Simulation summary

compound	space group	theory	result	measured
tetragonal Al2Fe5Mn	P-4m2	r²SCAN	mass density 6.44 g/cc; energy relative to competing phases 119 meV atom⁻¹; cohesion energy 4.29 eV per atom; DOS(E_F) 0.71 per eV per atom	-
monoclinic ScBiO4	P2/c	r²SCAN	mass density 6.07 g/cc; energy relative to competing phases 74 meV atom⁻¹; cohesion energy 5.03 eV per atom	-
cubic WScBaKO6	F-43m	PBEsol	mass density 6.34 g/cc; energy relative to competing phases -8 meV atom⁻¹	-
tetragonal Ni9Ge4B2	I-42m	r²SCAN	mass density 8.56 g/cc; energy relative to competing phases 11 meV atom⁻¹; cohesion energy 4.93 eV per atom; DOS(E_F) 0.37 per eV per atom	-
tetragonal Mg3Li2F8	P4_32_12	r2SCAN+rVV10	mass density 2.70 g/cc; energy relative to competing phases 126 meV atom⁻¹; cohesion energy 4.75 eV per atom	-
tetragonal Al2Ni4FeTi	P4/mmm	r²SCAN	mass density 6.75 g/cc; energy relative to competing phases 52 meV atom⁻¹; cohesion energy 4.87 eV per atom; DOS(E_F) 0.62 per eV per atom	-
trigonal CdSe	P3_121	r2SCAN+rVV10	mass density 6.58 g/cc; energy relative to competing phases 61 meV atom⁻¹; cohesion energy 2.68 eV per atom	CdSe (P63mc): cohesive energy 2.46 eV per atom (Born-Haber cycle); CdSe (cadmoselite, P63mc): density 5.6738 g/cm³ (X-ray density)
rhombohedral GaSiTe	R-3m	r2SCAN+D4	mass density 4.64 g/cc; energy relative to competing phases 28 meV atom⁻¹	-
rhombohedral Ta3CsO6	R-3	r2SCAN+rVV10	mass density 7.59 g/cc; energy relative to competing phases 147 meV atom⁻¹; cohesion energy 6.96 eV per atom	-
tetragonal Ba4As2Se	I-42d	r²SCAN	mass density 5.20 g/cc; energy relative to competing phases -31 meV atom⁻¹; cohesion energy 4.01 eV per atom	-
tetragonal Nb5H4S2	I4/mmm	PBEsol	mass density 7.02 g/cc; energy relative to competing phases 88 meV atom⁻¹; DOS(E_F) 0.48 per eV per atom	-
monoclinic Al3CuPN5	P2_1	r²SCAN	mass density 4.04 g/cc; energy relative to competing phases 16 meV atom⁻¹; cohesion energy 5.31 eV per atom	-
tetragonal Ac2NTe	P4/nmm	PBEsol	mass density 8.74 g/cc; energy relative to competing phases 14 meV atom⁻¹; DOS(E_F) 0.49 per eV per atom	-
orthorhombic MgLaSi	Pnma	r²SCAN	mass density 4.33 g/cc; energy relative to competing phases 34 meV atom⁻¹; cohesion energy 4.01 eV per atom; DOS(E_F) 0.48 per eV per atom	-
Rh2AlSn	P4/mmm	r²SCAN	mass density 9.68 g/cc; cohesion energy 5.11 eV per atom; DOS(E_F) 0.366 per eV per atom	-
CsNdTe2	R-3m	vdW-DF-cx	mass density 5.49 g/cc; energy relative to competing phases -87 meV atom⁻¹	-
tetragonal Sn16NiMg15P32	P-4	r2SCANh	mass density 3.48 g/cc; energy relative to competing phases 25 meV atom⁻¹	-
NiGeO4	Pnma	r2SCAN+rVV10	mass density 5.89 g/cc; energy relative to competing phases 36 meV atom⁻¹; cohesion energy 4.78 eV per atom	-
TaFe3	P63/mmc	r²SCAN	mass density 11.13 g/cc; energy relative to competing phases 216 meV atom⁻¹; cohesion energy 5.32 eV per atom; DOS(E_F) 0.67 per eV per atom	-
LiMnS2	C2/m	r²SCAN	mass density 3.23 g/cc; energy relative to competing phases 19 meV atom⁻¹; cohesion energy 3.83 eV per atom; DOS(E_F) 0.19 per eV per atom	-
cubic Pt3Ac	Pm-3m	r²SCAN	mass density 16.97 g/cc; energy relative to competing phases 249 meV atom⁻¹; cohesion energy 5.89 eV per atom; DOS(E_F) 0.57 per eV per atom	-
tetragonal CuCaF4	I4/mcm	r²SCAN	mass density 3.99 g/cc; energy relative to competing phases -14 meV atom⁻¹; cohesion energy 4.64 eV per atom	-
Cs2AuIn6	I4/mmm	r2SCAN+rVV10	mass density 6.52 g/cc; energy relative to competing phases 54 meV atom⁻¹; cohesion energy 2.60 eV per atom; DOS(E_F) 0.52 per eV per atom	-
orthorhombic Sn3Ca9Na2O4	Cmmm	r2SCAN+rVV10	mass density 3.57 g/cc; energy relative to competing phases 66 meV atom⁻¹; cohesion energy 4.24 eV per atom; DOS(E_F) 0.03 per eV per atom	-